Computed values

[r2SCAN+rVV10] tetragonal P42/nmc Hf₀.₅Zr₀.₅O₂ with Ti substituting 12.5% of the cations, σ = 0, single SQS configuration, Hf₁₄Zr₁₄Ti₄O₆₄ (remark: not checked against measurements; the tetragonal cell is distorted, and is tetragonal only on average): VRH bulk modulus = 161 GPa, Hill shear modulus, GH = 36 GPa
[DFT (r2SCAN)] elemental silicon-I, Cu in an interstitial position (remark: the spin is unsure; a lower state may be missing): N_unpaired (q = +1) = 0.0, N_unpaired (q = 0) = 1, m_loc(Cu), q = 0, PAW-sphere projection = 0.09 Bohr magnetons